hydroxylated monoclinic ZrO2(-111), with 4.5 bridging OH per nm², C atom (bonded to H, N and 2 C; C-N 1.47 Å, C-C 1.54 Å) of intact adsorbed SiH3(NiPr2), coverage 0.75 per nm²
functional: PBEsol ΔSCF on r²SCAN+rVV10 geometries
remark: its lab check passed, but had no case like this; a bond of the surface opens
C 1s binding energy (referenced to the vacuum level of the adsorbate-free surface, calibrated to one measured line): 290.08 eV

cubic yttrium(III) oxide (Ia-3, #206), Co dopant on an Y site (Co_Y), Y site, CN = 6 (O), d_avg = 2.28 Å, M = 5 μB (q = +3), 6 μB (q = +2)
functional: DD-r²SCAN
remark: the same atoms are lower as another defect; may be a broken-symmetry spin state; the spin is unsure; a lower electronic state was found; such values missed their lab check
vertical transition energy for radiative electron capture, initial charge state +3: 4.39 eV

TaH3(CH3O)2 + AlH3 → TaH4(CH3O) + AlH2(CH3O) (gas-phase ligand exchange)
functional: transition-state theory with Eckart tunneling on PW6B95-D3(BJ)//ωB97X-D3(BJ)
remark: not checked against measurements; in ωB97M-V at 300 °C it's limited by the products' separation, so only an upper bound; overstated, as the saddle lies below the reactants; the pair may be trapped as a complex
log10 k at 100 °C (high-pressure limit, k in cm³ molecule⁻¹ s⁻¹): -18.4
log10 k at 200 °C (high-pressure limit, k in cm³ molecule⁻¹ s⁻¹): -16.1
log10 k at 300 °C (high-pressure limit, k in cm³ molecule⁻¹ s⁻¹): -14.6
log10 k at 400 °C (high-pressure limit, k in cm³ molecule⁻¹ s⁻¹): -13.5

dissociation of adsorbed BHCl into adsorbed BCl and H on Rh(100)
functional: harmonic transition-state theory on optB88-vdW//rev-vdW-DF2
remark: the same calculation in rev-vdW-DF2 missed its lab check on barriers; the saddle is mainly another motion than the bond's breaking
log10(k_f/s⁻¹) at 200 °C: 11.4
log10(k_f/s⁻¹) at 300 °C: 11.7
log10(k_f/s⁻¹) at 400 °C: 11.9
base-10 logarithm of the per-site reverse rate constant in s⁻¹ at 300 °C and unit coverages: 3.3

HfZrO4 (hafnium zirconate) (Pc, #7), defect pair of a F dopant on an O site and a Ga dopant on a Hf site (F_O–Ga_Hf), polar orthorhombic phase, Hf and Zr in alternate (001) planes, charge +1, spin 1/2, on the O site with 2 Hf and 1 Zr at a mean 2.11 Å, about C1 symmetry, nucleus: O with 1 Ga at 1.95 Å and 2 Zr at 2.05 to 2.20 Å, 2.76 Å from the atom with the most spin
functional: PBEsol on HSE06 geometries
remark: a lower, rearranged state exists
a_iso(¹⁷O): -2.20 MHz
axial component of the ¹⁷O hyperfine tensor, (A∥ − A_iso)/2: -7.65 MHz
¹⁷O quadrupolar coupling constant C_Q: -2.87 MHz
atomic spin population (Voronoi partitioning): 0.047 electrons

α-quartz silicon dioxide (P3221, #154), defect pair of a N dopant on an O site and a Zr dopant on a Si site (N_O–Zr_Si), charge +2, spin 1/2, about C1 symmetry, nucleus: Si with 4 O at 1.58 to 1.74 Å, 2.74 Å from the atom with the most spin
functional: r²SCAN on HSE06 geometries
remark: the isotropic part lacks core polarization
isotropic part of the ²⁹Si hyperfine tensor: 6.47 MHz
²⁹Si dipolar hyperfine coupling T (A∥ = a_iso + 2T): -1.08 MHz

zincite (zinc(II) oxide), defect pair of a N dopant on an O site and a Si dopant on a Zn site (N_O–Si_Zn), charge +1, Cs symmetry, local vibrational mode: the 5th highest of 10
functional: DFT (r2SCAN)
remark: may lie within the host's longitudinal optical band
fraction of the mode's kinetic energy localized on the defect's N atom: 0.61
highest single-atom kinetic energy fraction of the mode among 3 O neighbors at 1.69 Å from the defect Si atom: 0.07
fraction of the mode's kinetic energy on an O atom 1.69 Å from the defect's Si (2nd largest fraction among 3 such atoms): 0.04
kinetic energy distribution (KED) fraction for the 3rd most contributing of 3 O atoms located 1.69 Å from the defect Si: 0.03
fraction of the mode's kinetic energy localized on the defect's Si atom: 0.03
angle between the c axis and the displacement of the defect N atom: 53 °

InAl3As4 (P-43m, #215), Mg dopant on an In site (Mg_In), atomically ordered alloy
functional: DFT (r2SCAN)
Bader charge of the Mg atom in charge state -1: 1.59 e

3C-carborundum, defect pair of a B dopant on a C site and a B dopant on a C site (B_C–B_C), 3C polytype, charge -1, spin 1/2, about C2v symmetry, nucleus: Si with 3 C at 1.89 to 1.90 Å and 1 B at 1.92 Å, 1.92 Å from the atom with the most spin, mean of 4 alike
functional: hybrid DFT (HSE06)
remark: the isotropic part lacks core polarization
isotropic part of the ²⁹Si hyperfine tensor: 14.5 MHz
²⁹Si dipolar hyperfine coupling T (A∥ = a_iso + 2T): 0.43 MHz

Pca2₁ Hf0.5Zr0.5O2 with 6.25% Al on cation sites, compensated by vacancies on 1.56% of O sites, (001) epitaxial film, biaxial strain of +1%, alloy modelled by one Hf15Zr15Al2O63 SQS, spatially uniform switching where the spacer layers turn polar and the polar layers turn into spacers
functional: r²SCAN+rVV10
remark: this method missed its lab check; real films switch at far lower fields
E_c (intrinsic, max. path slope, forward): 18.9 MV/cm
intrinsic coercive field from the maximum slope of the switching path, backward: 14.7 MV/cm

orthorhombic lead zirconium oxide, H at an interstitial site (H_i), under the most favourable growth conditions for the dopant, Δμ_H = -0.71 eV relative to the elemental phase
functional: r²SCAN with HSE06 band edges
remark: a lower state may be missing; not checked against measurements
formation energy at the VBM for charge state +1: -1.21 eV
formation energy at the VBM for charge state -1: 4.66 eV
E_form (E_F at midgap): 0.72 eV

O interstitial near the amorphous HfO2/amorphous Al2O3 interface, a-Al2O3, 0.1 Å from interface 2, neighbours 1 Al + 2 Hf + 1 O at q = 0, 1 Al + 2 Hf at q = -2
functional: TASK
remark: one site in one model; not converged with the cell's size; the same calculation in HSE06 missed its lab check
spacing of the (q/q−1) and (q+1/q) charge transition levels, U_eff = ε(q/q−1) − ε(q+1/q), at q = -1: -0.36 eV